- MnFeNi2 (Pmmm), (110) surface, 8.1 Å film: PBEsol (remark: not the ground state) work function 4.84 eV
- HfZnSb2 (R3m, #160), (11-20) surface, 6.8 Å film: PBE work function 4.65 eV
- NbVCO (R3m), (11-20) surface, 9.1 Å film: PBEsol+U work function 3.88 eV
- PdNi (R-3m), (10-10) surface, 3.9 Å film: PBE work function 4.84 eV